compound, symmetry, case, method, result
rhombohedral MgLuPO, "R-3m, No. 166", -, r²SCAN, volume per atom 16.9 Å³ per atom
orthorhombic AlZn2Ba2, "Immm, No. 71", lattice parameters set to Sr2Zn2Al values, r²SCAN, N(E) within ~0.2 eV of EF 0.648 states/eV per atom
orthorhombic Al3Li, "Cmmm, No. 65", -, r2SCAN+SOC, volume per atom 16.1 Å³ per atom
orthorhombic ZnBeSe2, "Pmc21, No. 26", -, PET-MAD-S 1.6 (machine-learned potential), lattice thermal conductivity (κxx + κyy + κzz)/3 at 300 K 18.36 W/(m·K); mean κ_lat of the monoisotopic crystal at T = 300 K 20.04 W/(m·K)